[PET-OMat-S (machine-learned potential)] trigonal Mg4Zn4Se7Te (#156): volume per atom = 26.1 A^3/atom